compound; system; method; remark; result
Σ5 (310)[001] symmetric tilt grain boundary in CsCl-type RuAl containing interstitial F; A = 0.84 nm² per solute; RPBE; not checked against measurements; Rice-Wang strengthening energy per solute atom (positive = strengthening, negative = embrittling), solute left at its as-cleaved site -2.89 eV
Cl at the Ir(111)/Ti(0001) coincidence interface; interfacial solute density of one atom per 1.02 nm², 16:13 surface cells in coincidence at 13.9°, titanium layer strained by 2.7% and 2.7%; GGA-PBEsol; "the same calculation in r2SCAN missed its lab check; an idealized interface, with no sites tried inside the Ti; the interface's composition is only metastable; a lower structure may exist; a lower, rearranged form isn't counted; the conductor would break within itself first"; solute-induced change in the work of separation per solute atom in the Rice-Wang model, solute on the Ir side after fracture (negative = embrittling) -3.96 eV
Cu on the Si site at the (011) twin boundary in MnP-type NiSi; A = 0.66 nm² per solute; r²SCAN; not checked against measurements; "Rice-Wang change in work of separation per solute atom, solute at its most stable site on either fracture surface (negative if embrittling) -0.16 eV; change in work of separation per unit area (solute at its most stable site on either fracture surface) -0.04 J/m²; solute segregation energy to the free surface of NiSi, substitutional bulk reference, most favourable site on either fracture surface (negative favours segregation) -0.06 eV"
magnesium at the commensurate interface between Cu(111) and the Ta-terminated (0001) surface of trigonal Ta2N; one solute per 0.72 nm² of interface, lattice-matched at 13:9 surface cells with a 13.9° twist, mismatch strain of -1.2% and -1.2% taken up by Ta2N; GGA-PBEsol; "the same calculation in r2SCAN missed its lab check; an idealized interface, with no sites tried inside the Ta2N; the conductor would break within itself first"; ΔW_sep per solute atom (Rice-Wang), solute on the Ta2N fracture surface, negative for embrittlement -0.37 eV
S at the Rh(111)/3C-SiC(111) coincidence interface with Si-terminated SiC; one solute per 0.75 nm² of interface, lattice-matched at 4:3 surface cells with a 30° twist, mismatch strain of 0.7% and 0.7% taken up by SiC; RPBE; "the same calculation in r2SCAN missed its lab check; an idealized interface, with no sites tried inside the SiC; the conductor would break within itself first; includes a transfer of charge that parted faces wouldn't have"; ΔW_sep per solute atom (Rice-Wang), solute on the SiC fracture surface, negative for embrittlement -2.90 eV
Ti at the Σ3 (110) twist grain boundary in bcc Mo; one solute atom per 0.84 nm²; r²SCAN; only its sign was checked against measurements; "Rice-Wang change in work of separation per solute atom, solute at its most stable site on either fracture surface (negative if embrittling) -0.20 eV; change in work of separation per unit area (solute at its most stable site on either fracture surface) -0.04 J/m²"
Zn impurity at the Σ5 (310)[001] symmetric tilt grain boundary in face-centered cubic Cu; A = 0.81 nm² per solute; r²SCAN; only its sign was checked against measurements; "Rice-Wang strengthening energy per solute atom (positive = strengthening, negative = embrittling), solute left at its as-cleaved site -0.08 eV; change in the Griffith work of interfacial separation due to the solute (solute left at the site where cleavage finds it) -0.02 J/m²"
Sn at the coincidence interface between Cu(111) and bilayer graphene; interfacial area of 0.66 nm² per solute, 12:13 surface-cell matching, rotated 16.1°, strains of -1.5% and -1.5% applied to the graphene; RPBE+D4; "the same calculation in r2SCAN missed its lab check; an idealized interface, with no sites tried inside the graphene"; solute-induced change in the work of separation per solute atom in the Rice-Wang model, solute on the Cu side after fracture (negative = embrittling) -0.30 eV